Simulation summary

r2SCAN gives the (001) surface plane of iridium diphosphide (space group P21/c) (terminated by P over P and Ir) a work function of 5.0 eV. HSE06 gives the complex formed by a Si antisite on the C site and a F atom occupying a C lattice site in 4H-silicon carbide (remark: shallow levels aren't counted) a highest stable charge of 3 e and a lowest stable charge of -1 e.